First-principles data

Calculations on the reaction O-H* + O-Sn(OH)3* → (O)2Sn(OH)2* + H2O (condensation; following O-H* + SnCl4 → O-SnCl3* + HCl and then O-SnCl3* + H2O → O-SnCl2(OH)* + HCl and then O-SnCl2(OH)* + H2O → O-SnCl(OH)2* + HCl and then O-SnCl(OH)2* + H2O → O-Sn(OH)3* + HCl; the grafted Sn is bonded to one O and one OH of the surface) on OH-functionalized amorphous SiO$_{2}$ (4.1 groups/nm²) (in-plane supercell area of 1.45 nm²) with transition-state theory on RPBE//r2SCAN+rVV10 (remark: not checked against measurements; one patch of a glass that a learned potential made) yield a log10 of the rate constant of crossing the barrier in s⁻¹ (100 °C) of 10.6, a log10 of the rate constant of crossing the barrier in s⁻¹ (200 °C) of 10.9, a log10 of the rate constant of crossing the barrier in s⁻¹ (300 °C) of 11.2 and a log10 of the rate constant of crossing the barrier in s⁻¹ (400 °C) of 11.3.